Calculated properties

[PBEsol on r2SCAN geometries] WC in P-6m2, dissolved La, rich limits set by the pure elements or spontaneous vacancies, ignoring other compounds (remark: the same calculation in r2SCAN missed its lab check; may not be converged with the cell's size; this route is in doubt): equilibrium activation energy of diffusion by W vacancies, from its most stable site (W-rich) = 9.49 eV, equilibrium activation energy of diffusion by W vacancies, from its most stable site (C-rich) = 9.00 eV